First-principles data

1. cubic Na₈GeP₄ (Fd-3m): r2SCAN meta-GGA average Bader volume of Na 10.9 Å^3, average Bader volume of Ge 16.4 Å^3, average Bader volume of P 47.9 Å^3
2. triclinic C₂H₃N₃O₄SZn (P-1): r2SCAN+rVV10 average Bader volume of Zn 9.7 Å^3, average Bader volume of C 8.3 Å^3, average Bader volume of O 15.8 Å^3, average Bader volume of N 12.8 Å^3, average Bader volume of H 4.1 Å^3, average Bader volume of S 3.5 Å^3
3. Ba7Mn(BO3)6 (R-3): r2SCAN+U average Bader volume of Ba 24.0 Å^3, average Bader volume of Mn 7.0 Å^3, average Bader volume of B 1.7 Å^3, average Bader volume of O 15.6 Å^3
4. triclinic Ir₃MgLa₅O₁₆ (P-1): r2SCAN meta-GGA average Bader volume of La 17.6 Å^3, average Bader volume of Mg 4.5 Å^3, average Bader volume of Ir 10.8 Å^3, average Bader volume of O 12.2 Å^3